gaseous Mo(OAc)3⁻, quintet, anion of: tris(acetato)molybdenum by PBE0-D3(BJ)//ωB97X-D3(BJ) => electronic energy of the triplet state with respect to the quintet state 0.65 eV